Simulation summary

Formula & System & Functional & Remark & Formation energy per NH replacing one O of the pristine slab, using NH3 and producing H2O (negative if favorable) [eV] \\
\hline
free-standing (101) slab of polar orthorhombic (Pca21) Hf0.5Zr0.5O2 with 8 cation layers & spontaneous polarization along c, Hf and Zr on alternating atomic planes, substitutional NH on O sites at 3 per 37 Å² of each surface & r2SCAN+rVV10 & not checked against measurements; includes the effect of the field from its faces' net charge; the bare film is only metastable; it may have no barrier to the lower form; only metastable & 0.953 \\